* YBiNb2O8 (I-4): SCAN+rVV10 (remark: doubtful: it includes the strain energy of another functional's geometry) enthalpy of mixing ΔH_mix from the I41/a end members BiNbO4 and YNbO4 4.064 meV/atom